Al₃In₂As₂Sb₃ in Cm, monoclinic was studied in DFT-LDA (remark: doubtful: it includes the strain energy of another functional's geometry), where its ΔH_mix relative to In₅As₂Sb₃ (Cm) and Al₅As₂Sb₃ (Cm) equals 4.010 meV/atom.